Task: estimate the CCSD(T)//ωB97X-D3(BJ) result for the gas-phase dissociation HfEtCl2 → HfCl2 + C2H5 (remark: not checked against measurements; spin-contaminated).
Answer: D_0 2.82 eV

Task: estimate the RPBE//rev-vdW-DF2 result for the reaction CuI* + Al* → AlI* + Cu* on Cu(111) (remark: this method puts whole depositions too far uphill).
Answer: ΔE_r (each adsorbed species calculated separately) -0.66 eV

Task: estimate the HSE06 on r2SCAN geometries result for a Zn atom (bonded to 4 O; 2.73 Å from the defect) at interstitial H (charge -1; as a hydroxyl; nearest metals Zn at 2.6 Å, Zn at 2.6 Å, Zn at 2.6 Å, Zn at 2.7 Å and Zn at 2.7 Å) in amorphous Ga-Zn oxide (Ga:Zn = 2:1) (remark: such values missed their lab check; a learned potential made the glass; metals trap two of the electrons, and in HSE06 such forms are almost never as stable as charge +1; includes a lasting rearrangement of the glass).
Answer: ⁶⁷Zn NMR quadrupolar coupling parameter C_Q 30.7 MHz

Task: estimate the rev-vdW-DF2 result for *CCCCC → *CCC + *C2 on the Al-terminated (110) facet of Al3Ti (remark: not checked against measurements).
Answer: ΔE_r (each adsorbed species calculated separately) -0.58 eV

Task: estimate the transition-state theory on HSE06-D3(BJ)//r2SCAN+rVV10 result for dichlorobis(cyclopentadienyl)hafnium adsorbed on Si(100)-(2×1), with one H on each dimer atom (1.18 nm² cell, gas at 10 Pa) (remark: not checked against measurements).
Answer: log10 of the fractional coverage of physisorbed or chemisorbed intact molecules in equilibrium with the gas at 250 °C, not counting reactions -7.3

Task: estimate the PBE0-D3(BJ)//ωB97X-D3(BJ) result for the neutral F loss channel in DEA to gaseous SnF4(OH2) leaving SnF3(OH2)⁻ as a loosely bound complex (remark: not checked against measurements).
Answer: 0 K thermochemical threshold energy 0.45 eV

Q: What does RPBE on r2SCAN geometries give for Ta substituting for Al at the unstable stacking fault for 1/6[11-2] slip on (111) in aluminum (Fm-3m) (remark: not checked against measurements; the reference site may not be converged)?
A: The segregation energy at the site closest to the fault plane (negative = bound) is 0.055 eV.

Task: estimate the one-shot HSE06 on r2SCAN+rVV10 orbitals and geometries result for an m-HfO2 (101) slab in vacuum (P21/c, 7 cation layers) (nothing adsorbed on either face) (remark: not checked against measurements; the k-mesh can miss a band edge).
Answer: VBM depth below the mean vacuum level of the two faces 7.25 eV, mean of the top- and bottom-surface EAs 1.55 eV and calculated energy band gap (counting any surface states) 5.70 eV

Task: estimate the LAK result for L12 Pt3In (Pm-3m) (geometry optimized at the r²SCAN level).
Answer: mean Fermi velocity v_F 5.03 ×10⁵ m/s

Q: What does CCSD(T)-corrected RPA+rSE//r2SCAN+rVV10 give for EtOH adsorbed on amorphous SiO2 with 4.1 OH per nm² (intact molecule, surface coverage 0.69 nm^-2) (remark: this method missed its lab check; one small patch, and a learned potential made the glass; the surface is metastable, as it has a lower form)?
A: The energy of adsorption, negative when adsorption is favorable is -0.91 eV.

Q: What does rev-vdW-DF2 give for an ordered monolayer of the phosphonic acid C6H7O3P (R-PO(OH)2 → RPO3H* + ½ H2, R = phenyl) on bare Mo(110) (4.77 molecules per nm², 2 per cell) (remark: this kind of calculation missed its lab check)?
A: The coating thickness t (highest atom of the surface before coating to highest atom of the monolayer, H ignored) is 7.3 Å.

Q: What does scalar-relativistic LDA give for the V–I pair (neutral atoms, isolated) (lowest state found, E(AB) − E(A) − E(B)) (remark: not checked against measurements)?
A: The V(r = 1.3 Å) is 48.88 eV, the V(r = 1.4 Å) is 32.02 eV, the V(r = 1.5 Å) is 20.28 eV, the V(r = 1.6 Å) is 12.23 eV, the V(r = 1.8 Å) is 2.953 eV and the V(r = 2 Å) is -1.399 eV.